First-principles data

* Zn diffusion along the Σ3(111)[1-10] symmetric tilt GB in fcc Rh: RPBE (remark: the same calculation in r2SCAN missed its lab check) energy difference between substitutional Zn and the most stable state of Zn there 0.00 eV, energy of the Zn–vacancy complex on Rh sites above the most stable Zn configuration there 1.47 eV